With r²SCAN ΔSCF on r²SCAN+rVV10 geometries, we obtain for a C atom (in C6H7; bonded to H and 2 C; one of 4 alike) of reacted Pt(MeCp)Me3 (split into C8H13Pt (on Si) and CH3 (on Si)) on bare Si(100), with buckled dimers (p(2×2)) (coverage 0.85 per nm²) (remark: not checked against measurements; other products may be lower) an initial-state part of the C 1s shift (relative to C bonded to H, 2 C and Pt in gaseous Pt(MeCp)Me3, 1.43, 1.43 and 2.33 Å from its heavy neighbours) of 1.01 eV.
With B2GP-PLYP-D3(BJ)//ωB97X-D3(BJ), we obtain for e + In(SiH₃)₃ → SiH₃ + In(SiH₃)₂+ + 2e (dissociative ionization, gas phase) (remark: not checked against measurements) a thermodynamic energy threshold E_thr at 0 K of 8.53 eV.
With r²SCAN+rVV10, we obtain for polar orthorhombic (Pca21) ZrO2 with Gd on 3.12% of the cation sites, Sc on 3.12% of the cation sites and compensating vacancies on 1.56% of the O sites (stress-free, one quasi-random Zr30GdScO63 cell, single domain, axis 1 the long one and 3 along the polarization as counted from fluorite) (remark: not checked against measurements) a piezoelectric modulus d33 of -2.5 pm/V, a piezoelectric modulus d31 of -1.8 pm/V, a piezoelectric modulus d32 of -2.9 pm/V, a piezoelectric modulus d15 of -2.5 pm/V, a piezoelectric modulus d24 of 9.1 pm/V and a d33,f of a substrate-clamped film along the c axis of -4.01 pm/V.
With PBE0-D3(BJ)//ωB97X-D3(BJ), we obtain for gaseous OtBu (name: tert-butoxyl radical) (remark: this method's mean absolute error is over its lab check's limit) an electron affinity (adiabatic) of 1.66 eV.
Calculations on gaseous BMe2(OMe) (name: methoxydimethylborane) with binary-encounter-Bethe (BEB) theory on Hartree-Fock orbitals with an ωB97M-V threshold (remark: not checked against measurements) yield an ionization rate constant Kiz for Maxwellian electrons at Te = 2 eV of 1.4e-16 m³/s, an ionization rate constant Kiz for Maxwellian electrons at Te = 3 eV of 1.5e-15 m³/s, an ionization rate constant Kiz for Maxwellian electrons at Te = 5 eV of 1.2e-14 m³/s and an ionization rate constant Kiz for Maxwellian electrons at Te = 10 eV of 7.1e-14 m³/s.
Calculations on the reaction CoF(CO)₂(g) + e⁻ → Co(CO)₂⁺(g) + F(g) + 2e⁻ with B2GP-PLYP-D3(BJ)//ωB97X-D3(BJ) (remark: not checked against measurements; spin-contaminated) yield a thermodynamic energy threshold E_thr at 0 K of 11.30 eV.
Calculations on the etch step *AlF2 + HF(g) → *AlF2-F + H (on 1 O) (HF splitting its H-F bond) on fluorinated α-Al2O3(0001), with 5.1 terminal F and 5.1 bridging F per nm² (1.37 nm² cell) with RPBE//r²SCAN+rVV10 (remark: not checked against measurements; a higher saddle may lie on the way; other bonds change too; the product isn't quite the equation's) yield a backward barrier of 0.25 eV.
With hybrid DFT (HSE06), we obtain for K on In's site in bixbyite In2O3 in Ia-3 (on the 8a site with 6 O neighbours at a mean 2.18 Å) (remark: this charge state isn't settled) a shortest K–O bond length, q = +4 of 2.40 Å, a displacement of K from the lattice site in charge state +4 of 1.30 Å, a shortest K–O bond length, q = +1 of 2.37 Å, a displacement of K from the lattice site in charge state +1 of 0.90 Å, a shortest K–O bond length, q = -2 of 2.51 Å and a displacement of K from the lattice site in charge state -2 of 0.00 Å.
With PBE0-D3(BJ)//ωB97X-D3(BJ), we obtain for the gas-phase dissociative electron attachment e⁻ + MoCpCl(CO) → MoCp(CO)⁻ + Cl (remark: not checked against measurements; a ground state's spin is unsure) a thermodynamic energy threshold E_thr at 0 K of 3.72 eV.
With hybrid DFT (HSE06), we obtain for wurtzite Al₀.₈₃Sc₀.₁₇N with 4.17% In on the cation sublattice (stress-free, one quasi-random Al38Sc8In2N48 cell) (remark: this method missed its lab check) a theoretical energy band gap (counting any defect levels) of 4.9 eV.
Calculations on the reaction AlEt3 → AlEt2* + Et* (AlEt3 = triethylaluminium) at a full inhibitor layer of aniline (bound by aniline → C6H6N* + ½ H2; 2.0 per nm²), less one molecule per cell, on bare W(110) (1.48 nm² cell) with optB88-vdW//r²SCAN+rVV10 (remark: not checked against measurements; an unconfirmed saddle) yield a transition-state energy relative to the separated reactants of -2.04 eV, a surface reaction barrier starting from the adsorbed state of 0.10 eV and an inhibitor-induced shift in transition-state energy (inhibited minus uninhibited surface, each at its best site) of 0.11 eV.
Calculations on gaseous InMe2(dmp) (name: (3-dimethylaminopropyl)dimethylindium (DADI)) with PBE0-D3(BJ)//ωB97X-D3(BJ) (remark: not checked against measurements; the ion is at best metastable; a dipole-bound anion wouldn't show in this basis) yield an EA_ad (rearranged anion structure) of -0.35 eV.
Calculations on an In atom (bonded to 5 O at 2.05 to 2.19 Å) in a-InGaZnO (In:Ga:Zn = 1:1:2) (defect-free, quenched sample 3) with LAK on r²SCAN geometries (remark: such values missed their lab check, which had only other elements; a learned potential made the glass) yield a nuclear quadrupole interaction constant C_Q(¹¹⁵In) of 259 MHz.
Calculations on heavily doped GaAs (F-43m) with 3.7% substitution of As by Se ([Se] = 8.1×10²⁰ cm⁻³) (periodic array of neutral dopants, at the undoped r2SCAN lattice, no spin-orbit coupling) with TASK on r²SCAN geometries (remark: the same calculation in HSE06 missed its lab check) yield a theoretical bandgap shift of the undoped host with the same number of added electrons and a uniform compensating background of -0.015 eV.
With RPBE//rev-vdW-DF2, we obtain for the CO/ZrSi₂(021) adlayer (Si-terminated substrate, axes c < a < b) (0.92 nm² cell) (remark: not checked against measurements) an integral adsorption energy per adsorbate at 1.1 nm⁻² (negative if bound) of -0.70 eV, an integral adsorption energy per adsorbate at 4.4 nm⁻² (negative if bound) of -0.68 eV, an integral adsorption energy per adsorbate at 6.6 nm⁻² (negative if bound) of -0.66 eV, an integral adsorption energy per adsorbate at 8.7 nm⁻² (negative if bound) of -0.46 eV and an integral adsorption energy per adsorbate at 10.9 nm⁻² (negative if bound) of -0.28 eV.
With transition-state theory with Eckart tunneling on r²SCAN-D4//ωB97X-D3(BJ), we obtain for SiH₃N(CH₃)₂ + NH₂ → SiH₂N(CH₃)₂ + NH₃ (abstraction, gas phase) a log10 of the high-pressure-limit rate constant (cm³ molecule⁻¹ s⁻¹) at 100 °C of -12.3, a log10 of the high-pressure-limit rate constant (cm³ molecule⁻¹ s⁻¹) at 200 °C of -12.4, a log10 of the high-pressure-limit rate constant (cm³ molecule⁻¹ s⁻¹) at 300 °C of -12.5 and a log10 of the high-pressure-limit rate constant (cm³ molecule⁻¹ s⁻¹) at 400 °C of -12.5.
Calculations on the decomposition of chemisorbed or physisorbed CH₃CHCHC(CH₃)O to surface-bound CH₃CCHC(CH₃)O and H on Al/Ni-terminated NiAl(110) with harmonic transition-state theory on optB88-vdW//rev-vdW-DF2 (remark: the same calculation in rev-vdW-DF2 missed its lab check on barriers) yield a log10(k1/s⁻¹), forward step, T = 200 °C of 5.3, a log10(k1/s⁻¹), forward step, T = 300 °C of 6.7, a log10(k1/s⁻¹), forward step, T = 400 °C of 7.8, a common logarithm of the rate constant of the back reaction in s⁻¹ per site, at 300 °C and unit coverages of 8.6 and a base-10 logarithm of the reactive sticking coefficient at 300 °C of -1.3.
With DFT (PBEsol), we obtain for the band of the O-H stretch of OH bonded to Si (3 modes per cell) at the reacting site before the step O-H* + HfCl4 → O-HfCl3* + HCl on α-cristobalite SiO2(101) with 4.9 single silanols per nm² (1.6 nm² cell) (remark: not checked against measurements) an IR intensity per cell with the field normal to the surface of 4.5 km/mol.
With r²SCAN on r²SCAN+rVV10 geometries, we obtain for the (101̄0)-oriented 180° domain wall in Zn₀.₉₁₇Ca₀.₀₈₃O with the wurtzite structure (the zigzag inversion boundary IDB*, one random arrangement of 216 sites) (remark: not checked against measurements) a domain-wall energy of 132 mJ/m² and a mean barrier for uniform one-step translation of the domain wall without kinks or nuclei of 225 mJ/m².
Calculations on the aqueous cleavage of the Si-O bond of Si(NH2)(OH)2-OSiH3 (a cluster model of silicon oxynitride) by H3PO4 (3 further explicit waters, etchant at 1 mol/L, associative path) with LC-ωPBE-D3(BJ)/SMD//B3LYP-D4 (remark: this method missed its lab check) yield a ΔGRC relative to isolated reactants (T = 25 °C) of -4.5 kJ/mol, a relative free energy ΔG of the adduct IM1 at 25 °C (separated reactants taken as zero) of -38.4 kJ/mol, a ΔG of the second intermediate vs. separated reactants (adduct, 25 °C) of 18.4 kJ/mol, a Gibbs free energy of TS3 (Si-O bond cleavage) relative to the separated reactants at 25 °C of 30.4 kJ/mol and a Gibbs free energy of the product complex relative to the separated reactants at 25 °C of 12.7 kJ/mol.
With HSE06 on r²SCAN geometries, we obtain for an O atom (bonded to 2 In, 1 Ga and 1 Zn at 1.95 to 2.15 Å) in amorphous InGaZnO4 (cooled at 3 K/ps) (defect-free, quenched sample 4) (remark: such values missed their lab check; a learned potential made the glass) a C_Q(¹⁷O) of 2.17 MHz.
With transition-state theory on rev-vdW-DF2//r²SCAN+rVV10, we obtain for the reaction MoO2Cl2 → MoO2Cl* + Cl* at a full inhibitor layer of ethanethiol (bound by EtSH → C2H5S* + ½ H2; 5.0 per nm²), less one molecule per cell, on bare TiN(100) (1.78 nm² cell, gas at 10 Pa) (remark: not checked against measurements; from a constrained structure, not a true saddle; its electronic state is in doubt; other bonds change too; the inhibitors move aside, over an unknown barrier; with estimated vibrations) a log10 of the backward rate constant (s⁻¹) at 400 °C of 7.2.
Calculations on HfO₂ (polar orthorhombic Pca2₁) doped with Y on 6.25% of the cation sublattice and charge-balanced by vacancies on 1.56% of O sites ((001) film at -3% biaxial strain, one quasi-random Hf30Y2O63 cell) with DFT (r2SCAN) (remark: not checked against measurements) yield a theoretical energy band gap (counting any defect levels) of 3.9 eV.
Calculations on a N vacancy neighboring P substituting for N in GaN (charge 0, spin 1/2, about Cs symmetry) with hybrid DFT (HSE06) yield a spin population summed over all Ga atoms of 0.64 electrons, a spin population summed over all N atoms of 0.36 electrons and a spin population summed over all P atoms of -0.01 electrons.
Calculations on a free pair of neutral chromium and zinc atoms (lowest electronic state found, head-on collision, by centre-of-mass energy) with scalar-relativistic MP2 (remark: not checked against measurements) yield a r_min at 1 eV of 2.042 Å, a r_min at 3 eV of 1.825 Å, a r_min at 10 eV of 1.535 Å, a r_min at 100 eV of 0.971 Å, a r_min at 300 eV of 0.735 Å and a r_min at 1000 eV of 0.525 Å.
With DFT (r2SCAN), we obtain for Si_2O≡Si dangling bond near the interface in Si(001)/SiO₂/HfO₂ (0.6 Å into the Si from interface 1, the upper (001) face of Si against SiO2, total charge 0, reaction: Si-H → H in one of that atom's back bonds) (remark: one path at one site in one model; the same calculation in HSE06 missed its lab check) a ΔE‡ (forward) of 2.12 eV.
Calculations on Si-Ge bond breaking by OH⁻(aq) in SiGe modeled as a SiH₃-GeH₃ cluster (3 further explicit waters, etchant at 1 mol/L, associative path) with PBE0-D3(BJ)/SMD//B3LYP-D4 (remark: this method missed its lab check; no saddle was found, so a constrained structure stands in for it; in ωB97M-V/SMD it lies below a neighboring minimum, so is no barrier from that side) yield a Gibbs energy at 25 °C of the second transition state, where the silicon–germanium bond breaks, referenced to infinitely separated reactants of 34.5 kJ/mol.
Calculations on CoCp2 adsorbed on β-Si3N4(0001) with 6.0 F and 6.0 NH per nm² (coverage 0.67 per nm², intact) with RPBE-D3//r²SCAN+rVV10 (remark: not checked against measurements) yield an Ead (negative values indicate attraction to the surface) of -0.45 eV.
Calculations on an O atom (bonded to 1 In, 1 Ga and 1 Zn; to 1 In, 1 Ga and 2 Zn without the defect; 2.54 Å from the defect) at an O vacancy (charge 0; the missing O was bonded to 1 In, 1 Ga and 2 Zn; nearest metals Ga at 1.4 Å, Zn at 1.4 Å, In at 2.5 Å, Zn at 2.7 Å and Zn at 3.4 Å) in a-InGaZnO (In:Ga:Zn = 1:3:2) with LAK on r²SCAN geometries (remark: such values missed their lab check; a learned potential made the glass) yield a C_Q(¹⁷O) of 3.44 MHz.
With r²SCAN+rVV10//rev-vdW-DF2, we obtain for c-[C(C)CCHC(CC)CHCH]* → CCHC(CC)CHCHCC* on Ru(0001) (remark: not checked against measurements) a reaction energy relative to isolated adsorbed species, without coadsorbate interactions of -0.18 eV.
Calculations on a Zn atom (neighbours O at 1.87, 1.93, 2.01 and 2.03 Å; nearest metal Zn at 2.97 Å; 4.43 Å from the defect) at an O vacancy (charge +1; the missing O was bonded to 1 In, 1 Ga and 1 Zn; nearest metals Ga at 1.7 Å, In at 2.3 Å, Zn at 2.4 Å, In at 2.9 Å and Zn at 3.2 Å) in a-InGaZnO (In:Ga:Zn = 4:2:3) with DFT (r2SCAN) (remark: a learned potential made the glass; it may ionize in a larger cell; this form is never the stable one in HSE06) yield a l = 0 component of the spin population in the atom's PAW augmentation sphere of 0.003 electrons, a spin-up minus spin-down p occupancy of the atom's PAW sphere of 0.002 electrons and a spin-up minus spin-down d occupation in the atom's PAW sphere of 0.002 electrons.
Calculations on a free pair of neutral neon and iron atoms (lowest electronic state found, relative to the separate atoms) with scalar-relativistic CCSD(T) (remark: not checked against measurements) yield a potential energy of interaction with the atoms 1 Å apart of 44.73 eV, a potential energy of interaction with the atoms 1.1 Å apart of 28.37 eV, a potential energy of interaction with the atoms 1.2 Å apart of 18.21 eV, a potential energy of interaction with the atoms 1.3 Å apart of 11.46 eV, a potential energy of interaction with the atoms 1.4 Å apart of 7.228 eV and a potential energy of interaction with the atoms 1.5 Å apart of 4.668 eV.